Simulation summary

CH2OH_ads → HCHO_ads + H_ads on silicon-terminated Mo5Si3(110) was studied in rev-vdW-DF2, where its r(O···H) of the scissile bond in the transition structure equals 1.26 Å, its transition-state imaginary-mode wavenumber with immobile slab atoms, sign dropped equals 1336 cm^-1, its transition-state net Bader charge of the adsorbate equals -1.08 e and its ZPE(TS) − ZPE(reactant state) equals -0.16 eV.

the elementary step COH* → CO* + H* on the Si-terminated (011) surface of IrSi (axes b < a < c) was studied in rev-vdW-DF2, where its r(O···H) of the scissile bond in the transition structure equals 1.24 Å, its transition-state imaginary-mode wavenumber with immobile slab atoms, sign dropped equals 1231 cm^-1, its transition-state net Bader charge of the adsorbate equals -0.62 e and its ZPE(TS) − ZPE(reactant state) equals -0.18 eV.

the surface reaction H2O* + Cl* ⟶ HCl* + OH* on the Ni(111) slab was studied in rev-vdW-DF2, where its r(O···H) of the scissile bond in the transition structure equals 2.06 Å, its H-Cl bond length in the transition state (forming bond) equals 1.31 Å, its transition-state imaginary-mode wavenumber with immobile slab atoms, sign dropped equals 131 cm^-1, its transition-state net Bader charge of the adsorbate equals -0.57 e and its ZPE(TS) − ZPE(reactant state) equals -0.13 eV.

the dehydrogenation of Hacac* to acac* and H* over Mo(321) (Hacac: acetylacetone (enol), acac: acetylacetonate) was studied in rev-vdW-DF2, where its r(O···H) of the scissile bond in the transition structure equals 1.32 Å, its transition-state imaginary-mode wavenumber with immobile slab atoms, sign dropped equals 1391 cm^-1, its transition-state net Bader charge of the adsorbate equals -1.19 e and its ZPE(TS) − ZPE(reactant state) equals -0.19 eV.

Within rev-vdW-DF2, the reaction H2O* → OH* + H* on Al-terminated θ-CuAl2(001) is found to have a r(O···H) of the scissile bond in the transition structure of 1.33 Å, a transition-state imaginary-mode wavenumber with immobile slab atoms, sign dropped of 1257 cm^-1, a transition-state net Bader charge of the adsorbate of -0.96 e and a ZPE(TS) − ZPE(reactant state) of -0.17 eV.

the reaction Hhfac* → hfac* + H* on Ru(0001) (Hhfac: hexafluoroacetylacetone (enol), hfac: hexafluoroacetylacetonate) was studied in rev-vdW-DF2, where its r(O···H) of the scissile bond in the transition structure equals 1.34 Å, its transition-state imaginary-mode wavenumber with immobile slab atoms, sign dropped equals 1292 cm^-1, its transition-state net Bader charge of the adsorbate equals -1.23 e and its ZPE(TS) − ZPE(reactant state) equals -0.19 eV.

Within rev-vdW-DF2, CH3CH(CH3)OH_ads → CH3CH(CH3)O_ads + H_ads on aluminum-terminated Al3Ti(110) is found to have a r(O···H) of the scissile bond in the transition structure of 1.32 Å, a transition-state imaginary-mode wavenumber with immobile slab atoms, sign dropped of 1302 cm^-1, a transition-state net Bader charge of the adsorbate of -0.93 e and a ZPE(TS) − ZPE(reactant state) of -0.20 eV.

Within rev-vdW-DF2, the reaction OH* → H* + O* on Si-terminated tetragonal MoSi2(112) precovered with 12.1 O per nm² (1.24 nm² surface supercell) (remark: the layer has a lower arrangement that the search missed; the barrier may be too high, as the path starts above the reactants' lowest state; the surface itself rearranges; may include a further rebuilding of the surface) is found to have a r(O···H) of the scissile bond in the transition structure of 1.31 Å, a transition-state imaginary-mode wavenumber with immobile slab atoms, sign dropped of 1334 cm^-1, a transition-state net Bader charge of the adsorbate of -1.17 e and a ZPE(TS) − ZPE(reactant state) of -0.14 eV.

the reaction H2O* + I* → HI* + OH* on Co(0001) was studied in rev-vdW-DF2, where its r(O···H) of the scissile bond in the transition structure equals 2.11 Å, its H-I bond length in the transition state (forming bond) equals 1.69 Å, its transition-state imaginary-mode wavenumber with immobile slab atoms, sign dropped equals 178 cm^-1, its transition-state net Bader charge of the adsorbate equals -0.48 e and its ZPE(TS) − ZPE(reactant state) equals -0.16 eV.

the reaction H2O* + O* → 2 OH* on Si-terminated C49-TiSi2(021) (axes a < c < b) was studied in rev-vdW-DF2, where its r(O···H) of the scissile bond in the transition structure equals 1.13 Å, its H-O bond length in the transition state (forming bond) equals 1.36 Å, its transition-state imaginary-mode wavenumber with immobile slab atoms, sign dropped equals 315 cm^-1, its transition-state net Bader charge of the adsorbate equals -1.54 e and its ZPE(TS) − ZPE(reactant state) equals -0.09 eV.

Within rev-vdW-DF2, the decomposition of the OH adsorbate to H and O adatoms on silicon-terminated NbSi2(10-12) is found to have a r(O···H) of the scissile bond in the transition structure of 1.42 Å, a transition-state imaginary-mode wavenumber with immobile slab atoms, sign dropped of 1372 cm^-1, a transition-state net Bader charge of the adsorbate of -1.27 e and a ZPE(TS) − ZPE(reactant state) of -0.20 eV.

CH3OH_ads → CH3O_ads + H_ads on silicon-terminated TaSi2(10-12) was studied in rev-vdW-DF2 (remark: the surface itself rearranges), where its r(O···H) of the scissile bond in the transition structure equals 1.33 Å, its transition-state imaginary-mode wavenumber with immobile slab atoms, sign dropped equals 1135 cm^-1, its transition-state net Bader charge of the adsorbate equals -0.56 e and its ZPE(TS) − ZPE(reactant state) equals -0.21 eV.

the elementary step CHOH* + * → HCO* + H* on Rh(211) was studied in rev-vdW-DF2, where its r(O···H) of the scissile bond in the transition structure equals 1.49 Å, its transition-state imaginary-mode wavenumber with immobile slab atoms, sign dropped equals 1033 cm^-1, its transition-state net Bader charge of the adsorbate equals -0.21 e and its ZPE(TS) − ZPE(reactant state) equals -0.26 eV.

Within rev-vdW-DF2, COOH_ads → CO2_ads + H_ads on aluminum-terminated Al3Ta(110) (remark: further bonds break past the saddle) is found to have a r(O···H) of the scissile bond in the transition structure of 1.33 Å, a transition-state imaginary-mode wavenumber with immobile slab atoms, sign dropped of 1418 cm^-1, a transition-state net Bader charge of the adsorbate of -2.00 e and a ZPE(TS) − ZPE(reactant state) of -0.22 eV.

the elementary step H2O* + Cl* ⟶ HCl* + OH* on Ni-terminated δ-phase Ni2Si(100) (axes b < a < c) was studied in rev-vdW-DF2, where its r(O···H) of the scissile bond in the transition structure equals 1.40 Å, its H-Cl bond length in the transition state (forming bond) equals 1.46 Å, its transition-state imaginary-mode wavenumber with immobile slab atoms, sign dropped equals 307 cm^-1, its transition-state net Bader charge of the adsorbate equals -0.67 e and its ZPE(TS) − ZPE(reactant state) equals -0.13 eV.

CH3OH* dissociation to CH3O* and H* on the Mo/N termination of β-Mo2N(001) was studied in rev-vdW-DF2, where its r(O···H) of the scissile bond in the transition structure equals 1.33 Å, its transition-state imaginary-mode wavenumber with immobile slab atoms, sign dropped equals 1320 cm^-1, its transition-state net Bader charge of the adsorbate equals -0.47 e and its ZPE(TS) − ZPE(reactant state) equals -0.24 eV.